* ordered In<sub>0.25</sub>Ga<sub>0.25</sub>Al<sub>0.5</sub>Sb in P-4m2, #115: DFT-PBEsol lowest optical phonon frequency at Γ (imaginary shown as negative) 38.28 cm-1, average lattice thermal conductivity at room temperature 14.89 W m⁻¹ K⁻¹, 300 K lattice thermal conductivity (LTC) transverse to the c axis 16.02 W m⁻¹ K⁻¹, lattice contribution to the c-axis thermal conductivity at room temperature 12.62 W m⁻¹ K⁻¹, average lattice thermal conductivity of the isotopically pure crystal at room temperature 15.02 W m⁻¹ K⁻¹
* NbW2Pd3 in P4/mmm: DFT-PBEsol lowest optical phonon frequency at Γ (imaginary shown as negative) 73.47 cm-1, phonon-limited basal-plane resistivity at room temperature 14.47 μΩ·cm, phonon resistivity ρ<sub>ph</sub> parallel to c at room temperature 16.24 μΩ·cm, electron-phonon coupling constant λ 0.459, electronic mean free path ℓ at room temperature 7.432 nm
* V<sub>3</sub>Ta<sub>2</sub> in Fmmm, #69: DFT-PBEsol lowest optical phonon frequency at Γ (imaginary shown as negative) 57.06 cm-1
* Cu2VTeS3 in Cm, +0.75% biaxial strain in the (001) plane: r2SCAN+D3(BJ) lowest optical phonon frequency at Γ (imaginary shown as negative) 77.87 cm-1